Calculated properties

optB88-vdW gives SrRh₂B₂N in I4/mmm a C33 of 310.2 GPa, a C44 of 73.45 GPa, a ν_VRH of 0.324, an aggregate compressional wave velocity V_P of 6.148 km s⁻¹, a speed of sound (shear waves, polycrystal) of 3.140 km s⁻¹ and a θ_D from the mean sound velocity of 447.3 K.